At the r2SCAN level, Pb3ZrTiRuO9 (Amm2) (+1.2% biaxial strain in the (100) plane) shows a volume per atom of 13.4 Å³/atom.
According to MS0, hcp tin has an electronic density of states near the Fermi level (within about 0.2 eV) of 0.471 states/eV per atom, an average electron speed at the Fermi level of 13.52 10⁵ m/s and an energy relative to the diamond cubic phase of 47.19 meV atom⁻¹.
According to PBEsol, monoclinic Ir₃Co (C2/m, #12) (spins parallel) (remark: doubtful) has a magnetic moment of 0.30 μB per atom.
At the r2SCAN level, trigonal ZnBi₂ (P3̄m1, #164) (+1.8% shear strain between [1-100] and [0001]) shows an average electron speed at the Fermi level of 7.392 10⁵ m/s and a tangential stress of -0.234 GPa.
At the PBEsol+DMFT level, Zr2VGe6 (C222) shows a highest long-lived on-site d-electron moment in the paramagnetic (PM) phase of 0.261 μ_B, a largest instantaneous d-electron local moment of 1.946 μ_B and a m*/m_band of 1.131.
At the HSE06 level, tetragonal CdZrN₂ (I4₁/amd, #141) (on the lattice of MgZrN2) shows a calculated bandgap energy of 1.19 eV.
At the LDA level, tetragonal TaCo₃Al₂ (P4/mmm, #123) shows an electronic density of states near the Fermi level (within about 0.2 eV) of 0.496 states/eV per atom.
According to PBEsol, orthorhombic WRuCoAl (Pmmm, #47) has a volume per atom of 13.4 Å³/atom.